Computed values

m-HfO2(-111) (bare, then O exchanged for 2 F, 0.8/nm²), recoil ejection of HfF from the surface, whole-group outward normal kick of HfF (shared ligands counted), surface bonds 6 Hf-O + 2 F-Hf, Hf depth 1.59 Å below the highest atom, 1.31 nm² cell at 0 K
functional: r²SCAN molecular dynamics
remark: not checked against measurements
outward E_kin of HfFO2 after escape (estimate for 28.44 eV recoil): 7.10 eV